formula; symmetry; system; theory; remark; specific surface energy [J/m2]; lab value
c-BAs; -; (110) surface plane, 11.8 Å thick film; DFT (PBEsol); -; 1.70; -
RhCo; C2/m; (001) surface, 7.9 Å film; DFT (PBEsol); -; 2.66; -
rutile-type MgH2; -; (001) surface plane, 4.5 Å thick film; DFT (PBEsol); -; 0.87; -
NiAs-type NiBi; -; (10-10) surface plane, 3.6 Å thick film; PET-OMat-S (machine-learned potential); -; 0.63; -
Sc2TaNbO8; Immm; (001) surface, 6.8 Å film; RPBE; doubtful: it includes the strain energy of another functional's geometry; 0.09; -
Mg; Fm-3m; (001) surface, 11.3 Å film; DFT (PBE); -; 0.70; Mg (P63/mmc): mean surface energy = 0.79 J/m²
IrO2; P42/mnm; (001) surface, 4.8 Å film; DFT-LDA; -; 3.51; -
TiCo2Mn; Fm-3m; (110) surface, 8.0 Å film; MACE-MPA-0 (machine-learned potential); -; 1.97; -
sodium zinc antimonide (NaZnSb); P4/nmm, no. 129; (100) surface plane, 6.6 Å thick film; PET-MAD-S 1.6 (machine-learned potential); -; 0.44; -
t-ZrO2; -; (101) surface plane, 11.8 Å thick film; DFT (PBEsol); -; 1.17; ZrO2 (tetragonal, P42/nmc): mean surface energy = 0.9 J/m² (powder, nanostructure, surface enthalpy, nanocrystalline, area from XRD crystallite size, oxide melt solution calorimetry)
Ge2Si3C3Sn2; R3m; (11-20) surface, 7.3 Å film; PET-OMAD-S (machine-learned potential); -; 0.98; -
TiPtNiAl3; Amm2; (010) surface, 3.9 Å film; DFT (PBEsol); -; 1.82; -
MnSbS2Br; C2/m, no. 12; (010) surface plane, 3.8 Å thick film; DFT (PBE); doubtful: it includes the strain energy of another functional's geometry; 0.17; -
LiCl; P63mc; (10-10) surface, 3.4 Å film; DFT (PBE); -; 0.14; -
Au4Ag; C2/m; (001) surface, 6.1 Å film; PET-MAD-S 1.6 (machine-learned potential); -; 0.99; -
Al2PAs; R3m; (11-20) surface, 17.7 Å film; revTPSS; doubtful: it includes the strain energy of another functional's geometry; 0.82; -
cobalt nickel silicide (Co2NiSi6); Immm, no. 71; (100) surface plane, 5.7 Å thick film; SevenNet-l3i5 (machine-learned potential); -; 1.53; -
indium telluride (InTe); I4/mcm, no. 140; (101) surface plane, 5.4 Å thick film; WC; doubtful: it includes the strain energy of another functional's geometry; 0.28; -
TiGeO4; Cmmm; (010) surface, 6.4 Å film; r2SCAN+rVV10; doubtful: it includes the strain energy of another functional's geometry; 1.12; -
LaCuAl3; I4mm; (100) surface, 6.4 Å film; DFT (PBEsol); -; 1.45; -
barium hafnium oxide (BaHfO2); R3m, no. 160; (11-20) surface plane, 5.5 Å thick film; SevenNet-0 (machine-learned potential); -; 0.04; -
niobium phosphide (NbP2); C2/m, no. 12; (100) surface plane, 3.9 Å thick film; DFT (PBEsol); -; 2.31; -
indium copper antimonide (InCu2Sb); P-6m2, no. 187; (11-20) surface plane, 6.3 Å thick film; AM05; -; 1.04; -
ordered NbAs0.5P0.5; Imm2, no. 44; (100) surface plane, 8.5 Å thick film; revPBE; doubtful: it includes the strain energy of another functional's geometry; 2.21; -